{"compound": "CdSn2O5", "space_group": "Cmcm", "method": "PBE", "first-shell Cd bond distance (max.) [angstrom]": 2.489}